Simulation summary

- transition state of the gas-phase ligand exchange Co(acac)2 + SiCl4 → Co(acac)Cl + SiCl3OC(CH3)(CHC(CH3)(O)), quartet path, step 1 of 2; acac: acetylacetonate: ωB97X-D3(BJ) Co–O separation for the bond that undergoes scission in the reaction 1.96 Å, bond order (Mayer) of the Co–O bond broken on going from reactants to products 0.76, Si–Cl separation for the bond that undergoes scission in the reaction 2.07 Å, bond order (Mayer) of the Si–Cl bond broken on going from reactants to products 1.07, d(Co–Cl) for the bond formed by the reaction 2.54 Å, Mayer bond order of the new Co–Cl bond made by the reaction 0.29